Simulation summary

crystal  symmetry  system  functional  remark  result
Ti  P6₃/mmc  freestanding (0001) thin film (t = 1.86 nm), 8-atomic-layer-thick film  RPBE on rescaled r2SCAN geometries  not checked against measurements  excess energy over the bulk crystal (0 K) 0.213 eV/atom; excess energy per nominal surface area (0 K) 1.79 J/m²
amorphous SiO2 with 4.1 F per nm²  -  C atom (bonded to 3 H and C; one of 6 alike) of intact adsorbed Mo(NtBu)2(NMe2)2, coverage 0.69 per nm²  PBEsol ΔSCF on r2SCAN+rVV10 geometries  not checked against measurements; one small patch, and a learned potential made the glass; the surface is metastable, as it has a lower form  core-level C 1s binding-energy shift (relative to C bonded to 3 H and C in gaseous Mo(NtBu)2(NMe2)2) 0.72 eV
monoclinic HfO₂  -  Mg atom occupying a Hf lattice site adjacent to a Ta atom occupying a Hf lattice site, charge -2, spin 1/2, about C1 symmetry, nucleus: Ta with 7 O at 1.98 to 2.25 Å, part of the defect and with the most spin  DFT-HSE06  transition-metal guests' couplings missed their lab check; much of the isotropic part may be the PAW potential's error; the PAW potential made test molecules' isotropic parts too large; the orbital term is left out, and may be large; the isotropic part lacks core polarization; in a test radical the isotropic part was over 25% off the all-electron value  isotropic ¹⁸¹Ta hyperfine coupling a -447 MHz
gas-phase protolytic release of MeCpH from MeCpPtMe3 by PH₃, leaving Pt(CH₃)₃(PH₂)  -  MeCpH: 1-methylcyclopentadiene  r2SCAN-D4//ωB97X-D3(BJ)  the same calculation in ωB97M-V missed its lab check on activation energies; the saddle lies below the separated products  activation enthalpy at 298 K (from separated reactants, singlet path) 51.6 kJ/mol
the reaction Al(CH3CH(CH2)CH3)2F* → Al(CH3CH(CH2)CH3)F* + CH3CH(CH2)CH3* on Al-terminated D023-ZrAl3(110)  -  -  r2SCAN+rVV10//rev-vdW-DF2  this method puts whole depositions too far uphill  reaction energy (each species adsorbed separately) -0.05 eV
GaN  -  Fe atom occupying a Ga lattice site adjacent to an O atom occupying a N lattice site, charge 0, spin 2, about Cs symmetry, nucleus: Fe with 3 N at 1.98 to 2.07 Å and 1 O at 2.20 Å, part of the defect and with the most spin  DFT-HSE06  transition-metal guests' couplings missed their lab check; the orbital term is left out, and may be large  principal ⁵⁷Fe hyperfine value (smallest in size) 0.32 MHz; principal ⁵⁷Fe hyperfine value (middle in size) -14.7 MHz; principal ⁵⁷Fe hyperfine value (largest in size) -19.2 MHz; core-polarization part of the isotropic ⁵⁷Fe hyperfine coupling -29.6 MHz
(2×1)-reconstructed Si(100) carrying one H on every dimer atom and 5.1 adsorbed HF/nm²  -  1.18 nm² slab cell  HSE06//r2SCAN+rVV10  a rebuilt layer, which a real surface needn't reach; r2SCAN+rVV10 missed its lab check on level shifts  highest occupied level of the slab's upper half (relative to vacuum) -6.30 eV; lowest unoccupied level of the slab's upper half (relative to vacuum) -4.20 eV
fluorinated α-Al₂O₃(0001), θ(F) = 10.2 nm⁻²  -  top Al atom (originally bonded to 3 F and 3 O) carrying 1 Cl (the surface has 1 F fewer), restructured surface, 1.37 nm² supercell  r2SCAN+rVV10  the surface has many rebuilt forms, and lower ones may exist  outward displacement of the Al atom 0.01 Å
AlN  -  Zn atom occupying an Al lattice site adjacent to a missing N atom, overall spin moment 1 μB when the defect charge is -1, 0 μB when it is -2  DFT-HSE06  -  transition level above valence band (-1/-2) 5.42 eV; transition level below conduction band (-1/-2) 0.17 eV
the gas-phase dissociative electron attachment e⁻ + MnCp(CO)(NH3) → MnCp(CO)⁻ + NH3  -  -  PBE0-D3(BJ)//ωB97X-D3(BJ)  not checked against measurements; a ground state's spin is unsure  thermochemical threshold energy at 0 K -0.16 eV
solid Cd(C8H18O4)(hfac)2 (C8H18O4 has SMILES COCCOCCOCCOC)  -  molecular crystal, space group Pna21, 4 formula units per primitive cell  r2SCAN+rVV10//rev-vdW-DF2  the same calculation in rev-vdW-DF2 missed its lab check on differences between like compounds; melting and decomposition are ignored; a very soft mode may overstate the entropy and pressure  log10 of the vapor pressure in Pa (25 °C) -7.4; log10 of the vapor pressure in Pa (75 °C) -3.6; log10 of the vapor pressure in Pa (125 °C) -0.8; log10 of the vapor pressure in Pa (175 °C) 1.4; sublimation temperature at a vapor pressure of 1 Torr 469 K
Zn_6 on ML 1T-HfS₂  -  not reacted with the substrate  rev-vdW-DF2  the same calculation in r2SCAN+rVV10 missed its lab check; a larger cell may hold a lower, longer shape  energy of the heaped or upright form less the flat-lying form 0.46 eV
SiH₄ adsorbed on Si-terminated Mo₃Si(110) precovered with 8.9 Cl per nm²  -  slab cell with a surface area of 1.35 nm²  optB88-vdW//rev-vdW-DF2  the same calculation in rev-vdW-DF2 missed its lab check on clean surfaces; it binds differently on the clean surface  change in adsorption energy from the clean surface (positive if weaker) 1.05 eV
the gas-phase ligand exchange PtH(CH3)(CO)2 + SiH4 → PtH2(CO)2 + SiH3CH3  -  -  CCSD(T)//ωB97X-D3(BJ)  not checked against measurements; DFT didn't confirm the whole path; its basis overbinds saddles with such heavy atoms, so the barrier is probably too low  transition-state enthalpy at 298 K (relative to the separated reactants, singlet path, step 1 of 2) 63.9 kJ/mol
monoclinic ZrO2  P21/c  C on O's site next to Y on Zr's site, charge +2, at a 3-fold site of O, C1 symmetry, local vibrational mode: the highest of 2, mainly a stretch of O-C  RPBE at r2SCAN's lattice  its lab check passed, but had no case like this  harmonic wavenumber 1050 cm-1
shorted capacitor of polar (Pca21) Hf0.5Zr0.5O2 (001) on Ti-ended TiN(111) and under W(110)  -  8 cation planes thick, ordered alloy, rock-salt TiN and bcc W strained to fit the film, abrupt single-domain model, polarization counted from cubic fluorite, polarized away from the top interface  r2SCAN+rVV10  not checked against measurements; the film became distorted at an interface  out-of-plane electric field in the film (negative if it opposes the polarization) -5.8 MV/cm
amorphous indium gallium oxide with an atomic In:Ga ratio of 2:1  -  In atom (bonded to 5 O; 3.97 Å from the defect) at an O vacancy (charge +2; the missing O was bonded to 3 In and 1 Ga; nearest metals In at 2.4 Å, Ga at 2.5 Å, In at 2.5 Å, In at 2.6 Å and Ga at 3.3 Å)  DFT-r2SCAN  such values missed their lab check, which had only other elements; a learned potential made the glass; includes a lasting rearrangement of the glass  quadrupole coupling C_Q of ¹¹⁵In -279 MHz; field-gradient asymmetry η 0.41
gas-phase silylation Mo(CH2CHCH2)Cp(CO)2 + SiH2Cl2 → Mo(SiHCl2)Cp(CO)2 + CH3CHCH2  -  -  transition-state theory with Eckart tunneling on ωB97M-V//ωB97X-D3(BJ)  not checked against measurements; part of the path wasn't followed, so the barrier may be higher  log10 of the reaction probability per collision (100 °C, high-pressure limit) -18.6; log10 of the reaction probability per collision (200 °C, high-pressure limit) -15.8; log10 of the reaction probability per collision (300 °C, high-pressure limit) -14.0; log10 of the reaction probability per collision (400 °C, high-pressure limit) -12.7
amorphous 3:1:1 indium-gallium-zinc oxide  -  O atom (bonded to 1 In, 1 Ga and 1 Zn; to 2 In, 1 Ga and 1 Zn without the defect; 2.61 Å from the defect) at an O vacancy holding one H (charge -1; as H on metal; the missing O was bonded to 2 In and 2 Zn; nearest metals Zn at 1.7 Å, Zn at 1.9 Å, In at 2.4 Å, Zn at 2.5 Å and Ga at 3.2 Å)  HSE06 on r2SCAN geometries  such values missed their lab check; a learned potential made the glass; it may ionize in a larger cell; metals trap two of the electrons, and in HSE06 such forms are almost never as stable as charge +1; includes a lasting rearrangement of the glass  quadrupole coupling C_Q of ¹⁷O 5.53 MHz
4H-SiC  P63mc  vanadium (V, which isn't a vacancy) on Si's site next to interstitial H, on the quasi-cubic site of Si, net spin 0 μB at charge +2 and 1 μB at charge +1  DFT-HSE06  -  transition level above valence band (+2/+1) 0.66 eV; transition level below conduction band (+2/+1) 2.48 eV
amorphous gallium zinc oxide with an atomic Ga:Zn ratio of 2:1  -  O atom (bonded to 2 Ga and 1 Zn; 2.94 Å from the defect) at an O vacancy (charge 0; the missing O was bonded to 2 Ga and 1 Zn; nearest metals Ga at 1.2 Å, Ga at 1.5 Å, Zn at 2.7 Å, Ga at 3.5 Å and Zn at 3.6 Å)  DFT-r2SCAN  such values missed their lab check; a learned potential made the glass; includes a lasting rearrangement of the glass  quadrupole coupling C_Q of ¹⁷O 5.32 MHz; field-gradient asymmetry η 0.70
surface reaction RhCl(PF₃)₂_ads → Rh(PF₃)₂_ads + Cl_ads on single-crystal Rh(100)  -  -  harmonic transition-state theory on rev-vdW-DF2  this method missed its lab check on barriers; it probably has a faster way to split  log10 of the reaction probability per collision from the gas (300 °C) 0.0
HfZrO₄  Pc  Si atom occupying a Hf lattice site, net spin moment: 0 μB for charge 0, 1 μB for charge -1, metastable defect configuration for charge -1  DD-r2SCAN  it has rearranged away from the named sites; such values missed their lab check  relaxation energy (charge 0, from the geometry of charge -1) 1.11 eV; Huang Rhys factor (charge 0, from the geometry of charge -1) 24; effective phonon energy (charge 0, along the 0/-1 configuration coordinate) 39 meV; effective phonon energy (charge -1, along the 0/-1 configuration coordinate) 37 meV
reaction NiCp(NO)* + O* → Ni(NO)* + cyclo[CH(O)CHCHCHCH]* on Ni(111)  -  -  harmonic transition-state theory on optB88-vdW//rev-vdW-DF2  the same calculation in rev-vdW-DF2 missed its lab check on barriers; the barrier may be too low, as DFT didn't follow the whole path; only an estimate, as no saddle converged  log10 of the forward rate constant in s⁻¹ (200 °C, per site at unit coverages) -9.0; log10 of the forward rate constant in s⁻¹ (300 °C, per site at unit coverages) -5.2; log10 of the forward rate constant in s⁻¹ (400 °C, per site at unit coverages) -2.4